First-principles data

r2SCAN, from the optical spectrum predicts that PtCu4Al2 [C2/m] has a free-carrier plasma frequency ω_p of 6.99 eV.
r2SCAN, from the optical spectrum predicts that KSrTa2O6 [P4/mmm] has a free-carrier plasma frequency ω_p of 3.86 eV.
r2SCAN+rVV10, from the optical spectrum predicts that PtTe [P63/mmc] has a free-carrier plasma frequency ω_p of 7.10 eV.
r2SCAN, from the optical spectrum predicts that LiMgNiGe [F-43m] has a free-carrier plasma frequency ω_p of 6.00 eV.
r2SCAN+rVV10, from the optical spectrum predicts that Ag6O [P-3m1] has a free-carrier plasma frequency ω_p of 6.26 eV.
r2SCAN+rVV10, from the optical spectrum predicts that CaY2Te3 [P-3m1] has a free-carrier plasma frequency ω_p of 3.10 eV.
r2SCAN+rVV10, from the optical spectrum predicts that K2Sr2Pt [R-3m] has a free-carrier plasma frequency ω_p of 3.25 eV.
r2SCAN+rVV10, from the optical spectrum gives Hg2Ta2SeS3 [Pc] (wavelength: 1016, thickness: 10) a free-carrier plasma frequency ω_p of 3.18 eV.
r2SCAN+rVV10, from the optical spectrum predicts that 211 MAX phase Ta2AlC (wavelength: 633, thickness: 10) has a free-carrier plasma frequency ω_p of 5.02 eV.
r2SCAN, from the optical spectrum predicts that LuNi2Ge2 [I4/mmm] has a free-carrier plasma frequency ω_p of 5.09 eV.
r2SCAN+rVV10, from the optical spectrum gives BaTh2Se4S2 [Immm] a free-carrier plasma frequency ω_p of 4.06 eV.
r2SCAN+D4, from the optical spectrum gives Zr2Se3 [R3m] a free-carrier plasma frequency ω_p of 1.87 eV.
r2SCAN, from the optical spectrum gives Ni2SbTe2 [P63/mmc] a free-carrier plasma frequency ω_p of 3.42 eV.
r2SCAN, from the optical spectrum gives Y2Mo3Pb4 [Immm] a free-carrier plasma frequency ω_p of 2.16 eV.
r2SCAN, from the optical spectrum gives Li8AlN [P3m1] (wavelength: 800, thickness: 10) a free-carrier plasma frequency ω_p of 5.07 eV.
r2SCAN, from the optical spectrum predicts that RhIrO4 [P21/c] has a free-carrier plasma frequency ω_p of 3.21 eV.